Simulation summary

tetragonal AlYO (#129) by PBE → V/N 19.7 Å3/atom
tetragonal MnKO2 (#122) by r2SCAN+U → E_form -1.83 eV per atom
tetragonal TaRu3Mg2O12 (#109) by a test of r2SCAN's magnetic order (no splitting calculated) → mean AM spin splitting at the HSE06 level 0.000 eV
tetragonal WEuON2 (#123) by r2SCAN → total magnetic moment per atom 1.31 μB per atom